DFT results

Sn-site Pb in free-standing 1T-SnS₂ single layer | r2SCAN+rVV10 (remark: such values missed their lab check) | ε(0/-) − E_v: 1.73 eV | E_c − ε(0/-): 0.22 eV | vacuum-referenced (0/-1) charge transition level: -5.38 eV | ε(-/2-) − E_v: 2.38 eV | E_c − ε(-/2-): -0.43 eV | vacuum-referenced (-1/-2) charge transition level: -4.73 eV
4H-SiC [P63mc], Ti on Si's site, on the quasi-cubic site of Si, net spin 0 μB at charge 0 and 1 μB at charge -1 | DD-r2SCAN | ε(0/-) − E_v: 3.15 eV | E_c − ε(0/-): 0.36 eV; vs experiment: SiC (4H, P63mc): defect level below the conduction band = 0.11 eV (for Ti, acceptor, shallower of two Ti levels), defect level below the conduction band = 0.12 eV (for Ti, acceptor)
tetragonal BaO₃Ti [P4mm], silicon on the titanium site | DD-RSH-CAM (remark: the perfect host is probably unstable at 0 K; the carriers may be the host's own; a charge may not be stable) | ε(2+/0) − E_v: 1.29 eV | E_c − ε(2+/0): 3.06 eV
substitutional defect Ga_In in an unsupported InSe sheet one monolayer thick | r2SCAN+rVV10 (remark: the carrier is lower when delocalised; such values missed their lab check) | ε(2+/+) − E_v: -1.04 eV | E_c − ε(2+/+): 3.11 eV | vacuum-referenced (+2/+1) charge transition level: -7.31 eV